First-principles data

SrTe, (001)-cut slab, approximately 13 Å thick, with Ba on the outermost Sr sites / r2SCAN / ionisation energy 4.2 eV
MoP$_2$(010) slab [Cmc2$_1$], 11.2 Å thin film / PBEsol / surface energy per unit area 1.6 J/m2
IrRh$_2$Al$_3$ [C2/m], substitutional Sn impurity at the Al site (next to 2 Ir and 6 Rh), 1/12 substitution / PBEsol / electronic density of states near the Fermi level (within about 0.4 eV) 0.361 states/eV per atom
cubic ReO$_3$, substitutional Cl impurity at the O site, 1/24 substitution / PBEsol / a-axis lattice constant 3.764 Å / average distance from the dopant site to its 2 nearest neighbors 2.311 Å / volume change per atom -0.271 %
NbMnP(010) slab [Pnma], 5.4 Å thin film / LDA / WF 4.2 eV
rhombohedral Bi(0001) slab, 15.3 Å thin film / PBEsol (remark: doubtful: it includes the strain energy of another functional's geometry) / surface energy per unit area 0.3 J/m2 [experiment: Bi (phase not stated): mean surface energy = 0.55 J/m² (523 K, approximate value)]
PbCl2-type SnCl$_2$ / PBE0 / calculated maximum bandgap in the neighbourhood of the Fermi energy 4.690 eV / calculated highest occupied to lowest unoccupied eigenvalue gap 4.690 eV [experiment: band gap = 3.9 eV]
TaS$_2$ [R$\bar{3}$m] / LDA+SOC / calculated energy band gap 0.0 eV